Simulation summary

Crystal & Space group & Theory & Volume [Å³ per atom] \\
\hline
CsFeO2 & I-42d, No. 122 & r2SCAN+U+rVV10 & 18.2 \\
LiPF6 & R3, No. 146 & r²SCAN & 10.4 \\